two-atom system of uncharged He and Ne in free space, lowest state found, φ defined by V(r) = (Z_1Z_2e²/4πε_0r)φ(r) by scalar-relativistic r2SCAN (remark: this method missed its lab check on noble gases' repulsion below 80 eV) → Coulomb screening factor for atoms 0.6 Å apart 0.0915, Coulomb screening factor for atoms 0.7 Å apart 0.0768, Coulomb screening factor for atoms 0.8 Å apart 0.0622, Coulomb screening factor for atoms 0.9 Å apart 0.0481, Coulomb screening factor for atoms 1 Å apart 0.0359, Coulomb screening factor for atoms 1.1 Å apart 0.0262
methylated a-SiO2 representing SiOCH, with surface densities of 2.8 nm⁻² for Si-CH3 and 1.4 nm⁻² for OH, reaction nPrCOOH → C4H7O2* + H* (by O-H scission, opening one of the surface's Si-O bonds; nPrCOOH = butanoic acid), 1.45 nm² supercell, gas pressure 10 Pa by transition-state theory on HSE06-D3(BJ)//r2SCAN+rVV10 (remark: r2SCAN+rVV10 missed its lab check on sticking probabilities; one patch of a glass that a learned potential made; the product can fall back, so it assumes a further step that takes 1 s; the slab may have a lower form; with estimated vibrations) → log10 of the net rate per site in s⁻¹ at 150 °C, ignoring competing reactions -14.3, log10 of the net rate per site in s⁻¹ at 250 °C, ignoring competing reactions -14.4, log10 of the net rate per site in s⁻¹ at 350 °C, ignoring competing reactions -14.5, log10 of the net rate per site in s⁻¹ at 450 °C, ignoring competing reactions -14.5
layer of I adatoms on the (111) surface of Rh, A = 1.01 nm² by rev-vdW-DF2 → average formation energy per adsorbed species at 7.0 per square nanometre, relative to I2 in the gas phase -1.85 eV, average formation energy per adsorbed species at 7.9 per square nanometre, relative to I2 in the gas phase -1.63 eV, average formation energy per adsorbed species at 8.9 per square nanometre, relative to I2 in the gas phase -1.37 eV
180° domain wall of (010) orientation in HfO2 in its polar orthorhombic Pca2_1 structure, with the tetragonal pattern reversed and the polar layers shifted by half a cell, strained across the polar axis by 0% along a and +1.5% along b by HSE06 on r2SCAN+rVV10 geometries (remark: not checked against measurements) → calculated bandgap energy (of a single domain, on the supercell's k-mesh) 6.09 eV, calculated bandgap energy (with the walls, on the supercell's k-mesh) 5.42 eV, valence band edge relative to the single-domain value 0.46 eV, ΔE_c relative to a single domain -0.22 eV
the gas-phase addition OsO4 + HCl → OsO3(OH)Cl by PW6B95-D3(BJ)//ωB97X-D3(BJ) (remark: not checked against measurements) → heat of reaction ΔH at 298 K 56.8 kJ/mol
polar orthorhombic (Pca21) HfO2 with Sn on 3.12% of the cation sites and uncompensated vacancies on 3.12% of the O sites, stress-free, one quasi-random Hf31SnO62 cell, single domain, axis 1 the long one and 3 along the polarization as counted from fluorite by DFT-HSE06 (remark: not checked against measurements) → elastic modulus C44 93 GPa, elastic modulus C55 85 GPa, elastic modulus C66 117 GPa
ferroelectric Pca2_1 Hf0.5Zr0.5O2(111) film sandwiched between N-terminated WN(0001) electrodes under short-circuit conditions, thickness = 6 cation planes, ordered alloy configuration, misfit strain applied to the NiAs-type WN electrodes, abrupt interfaces and a single domain assumed, polarization w.r.t. nonpolar cubic fluorite by TASK on r2SCAN+rVV10 geometries (remark: the same calculation in HSE06 missed its lab check; an electrode reconstructed) → electron injection barrier at the electrode from which the polarization points away 2.27 eV, electron Schottky barrier height with polarization pointing toward the interface 2.90 eV, hole Schottky barrier height with polarization pointing away from the interface 3.05 eV, hole barrier height for polarization directed toward the interface 2.42 eV
TaN(001)/a-HfO2/TaN(001) stack with an interstitial O, interface 1, 3.3 Å on the electrode side, density per area 8.0×10¹³ cm⁻² by DFT-HSE06 (remark: one site in one model; includes a wider rearrangement of the stack; only its sign was checked against measurements) → electron barrier shift (positive for an increase in effective work function) 0.06 eV
clean Mo(110) surface, C atom (bonded to H, 2 C and Ru, and to Mo of the surface; one of 2 alike) of intact adsorbed RuCp2, adsorption density 0.89 nm⁻² by RPBE ΔSCF on r2SCAN+rVV10 geometries (remark: not checked against measurements; partly dissociated, with a bond stretched by over 18%) → C 1s CLS (reference: C bonded to H, 2 C and Ru in RuCp2 gas, adsorbate-free surface WF added) -1.23 eV
hydroxylated monoclinic ZrO2 (-111) surface with a bridging OH density of 4.5 nm⁻², HfCl4 adsorbed on a full inhibitor layer of bis(dimethylamino)dimethylsilane (bound by SiMe2(NMe2)2 + H* → SiC4H12N* + C2H7N; 2.3 per nm²), less one molecule per cell,, supercell area of 1.33 nm² by rev-vdW-DF2//r2SCAN+rVV10 (remark: not checked against measurements; includes a rearrangement of the surface) → adsorption energy of the intact molecule, negative when bound -2.75 eV
extra Bi atom in organosilicate glass (SiCOH) with CH2 as a quarter of its bridges, charge -1 e, most stable site in each amorphous cell, cell-averaged by DFT-r2SCAN (remark: the glass is a bond-switching model) → electrons lost by Bi according to Bader charge analysis 0.12 e, total magnetic moment 0 μB
low-density non-crystalline InGaZnO4 (mass density 4.75 g/cm³), O atom (bonded to 2 Ga and 1 Zn; 3.02 Å from the defect) at an O vacancy holding two H (charge +2; as one H on metal and a hydroxyl; the missing O was bonded to 2 In and 1 Ga; nearest metals Ga at 1.7 Å, In at 2.0 Å, In at 2.4 Å, Ga at 3.3 Å and Zn at 3.8 Å) by HSE06 on r2SCAN geometries (remark: such values missed their lab check; a learned potential made the glass) → ¹⁷O NMR quadrupolar coupling parameter C_Q 5.85 MHz